DFT results

* InAl2N3 (Cmc21), holes: PBEsol on HSE06 bands+SOC (remark: Along at least one direction, the mobility isn't converged) drift mobility μa along a at T = 300 K 17 cm² V⁻¹ s⁻¹, b-axis drift mobility (300 K) 18 cm² V⁻¹ s⁻¹, μ_drift (∥ c, 300 K) 28 cm² V⁻¹ s⁻¹